Simulation summary

atomic F adsorbed on W(110), with half a layer of O in threefold hollows (2×1), coverage of 0.88 × 10¹⁴ cm⁻² | rev-vdW-DF2 | closest bonding distance of adsorbate F to surface W 2.09 Å